| crystal | symmetry | case | method | only stable charge [e] |
|---|---|---|---|---|
| wurtzite GaN | P63mc | Gd on Ga's site | r2SCAN with HSE06 band edges | 0.00 |
| 3C-silicon carbide | F$\bar{4}$3m | hafnium-for-silicon substitution (HfSi) | HSE06 hybrid DFT | 0.00 |
| CuAu-I GaAlAs$_{2}$ | - | gadolinium-for-aluminum substitution (GdAl), ordered alloy | HSE06 hybrid DFT | 0.00 |
| zinc-blende GeSi | F-43m | Sn on Ge's site | r2SCAN with HSE06 band edges | 0.00 |